First-principles data

## O interstitial at the asymmetric Σ27 (1 -4 1)/(-11 -4 5) grain boundary in fcc Rh (35.4° misorientation), site ranked 18 of 146 from the most stable by a learned potential, 1.09 solute atoms per nm²
DFT (r2SCAN) results
remark: not checked against measurements
E_seg relative to the most stable site in bulk Rh (negative if bound): -1.45 eV